Simulation summary

o-hafnia (Pca2$_1$), F–Sc complex (FO–ScHf), charge -1, spin 1/2, on the O site with 3 Hf at a mean 2.10 Å, about C1 symmetry, nucleus: Hf with 7 O at 2.06 to 2.25 Å, 3.44 Å from the atom with the most spin; PBEsol on HSE06 geometries (remark: hardly checked against measurements for such a metal; this charge is never the stable one; the electron may be partly the host's own; the orbital term is left out, and may be large; the isotropic part lacks core polarization); isotropic hyperfine coupling constant of ¹⁷⁷Hf -6.52 MHz; ¹⁷⁷Hf dipolar HFC A$_{dip}$ (A∥ = A$_{iso}$ + 2A_dip) 2.32 MHz